Simulation summary

Calculations on an inhibitor layer of ethanethiol (bound by EtSH → C2H5S* + ½ H2) on bare TiN(100) (1.78 nm² cell) with optB88-vdW//r2SCAN+rVV10 (remark: r2SCAN+rVV10 missed its lab check on layers' densities and losses; its electronic state is in doubt) yield a ΔE$_{rxn}$ per added molecule, 5 → 5.6 nm⁻² of -0.57 eV. Calculations on a pair of neutral Ne and Pt atoms in vacuum (lowest-lying state found, measured from the free-atom dissociation limit) with scalar-relativistic PBE0 (remark: not checked against measurements) yield an E$_{int}$ at R = 0.25 Å of 7470.9 eV, an E$_{int}$ at R = 0.3 Å of 4777.3 eV, an E$_{int}$ at R = 0.35 Å of 3197.2 eV, an E$_{int}$ at R = 0.4 Å of 2228.2 eV, an E$_{int}$ at R = 0.45 Å of 1596.6 eV and an E$_{int}$ at R = 0.5 Å of 1161.4 eV.